DFT-r2SCAN gives Ca$_{2}$IrPdN in P4/mmm a compression modulus of 93 GPa. DFT-r2SCAN predicts that Sc4PdAgGa2 in R-3m has a compression modulus of 95 GPa. DFT-r2SCAN predicts that Zr$_{2}$Pt$_{2}$GaSb in I$\bar{4}$2d has a compression modulus of 146 GPa. DFT-r2SCAN gives C15b CaMgNi$_{4}$ a compression modulus of 117 GPa.